DFT results

Formula; System; Method; Wiberg bond index (WBI) between Pt and Cl; WBI(Pt–OH); Pt–O(H2O) WBI
[PtCl₂(OH)(H₂O)]- (solvent: water); singlet square-planar complex; ωB97M-V/SMD//B3LYP-D4 with no outer waters; 0.45; 0.56; 0.27